We ran r2SCAN ΔSCF on r2SCAN+rVV10 geometries on a surface W atom (bonded to 10 W, and to Cl of the adsorbate; level with the adsorbate-free surface's top heavy atom; one of 7 alike) beside the adsorbed product of the step MoOCl4 → MoOCl3* + Cl* on clean W(110) (θ = 0.88 nm⁻²) (remark: its lab check passed, but had no case like this; not fully relaxed in its magnetic state; the product may have lower forms) and found that its core-level W 4f7/2 binding energy (from the Fermi level, calibrated to one measured line) is 31.22 eV, its core-level W 4f7/2 binding-energy shift (relative to the substrate's own line) is -0.17 eV, its initial-state part of the W 4f7/2 shift (relative to the substrate's own line) is 0.04 eV and its final-state (screening) part of the W 4f7/2 shift (relative to the substrate's own line) is -0.21 eV.